| crystal | system | method | highest occupied energy level of the slab relative to vacuum after the reaction step and removal of any gaseous product [eV] | slab LUMO energy vs. vacuum after reaction, with any gas-phase product removed [eV] | change in perpendicular dipole moment per cell from the starting surface to the end of the step (positive towards the vacuum, any evolved gas removed) [e Å] |
|---|---|---|---|---|---|
| (101) α-cristobalite SiO$_{2}$ bearing 4.9 OCH$_{3}$ groups per nm² | etch step (*O)3Si(OCH3) + HF(g) + HF(g) → (*O)2SiF(OCH3) + *OH + HF(g) (HF breaking the Si-O back bond, with a second HF as the proton's relay), supercell cross-section 1.63 nm² | r2SCAN+rVV10 | -6.63 | -0.46 | 0.05 |